Computed values

formula	space group	system	functional	remark	result
ordered SrTe0.75Se0.25	Pm-3m	-	GGA-PBEsol	-	isotropic aggregate VS 2.183 km s⁻¹; ΘD (elastic) 221.1 K
Cs6Cl5Br	Cmmm	neutral Cl vacancy (site 2 of 3), 24-atom cell	WC	doubtful	total spin moment per cell 0.001 μB; largest atomic spin magnetic moment 0.000 μB